Simulation summary

* magnesium indium telluride [P-42m, #111]: BLYP (remark: without LO-TO splitting) highest phonon wavenumber at q = 0 (without LO–TO splitting) 230 1/cm
* W3Rh [Fm-3m, #225]: r²SCAN (remark: without LO-TO splitting) highest phonon wavenumber at q = 0 (without LO–TO splitting) 179 1/cm
* YZrInGa [P4mm]: PBEsol (remark: without LO-TO splitting) highest phonon wavenumber at q = 0 (without LO–TO splitting) 200 1/cm
* CdSiN2 [I-42d, #122], ε_biax = -1.2% in the (001) plane: PET-MAD-S 1.6+D3(BJ) (machine-learned potential) (remark: without LO-TO splitting) highest phonon wavenumber at q = 0 (without LO–TO splitting) 933 1/cm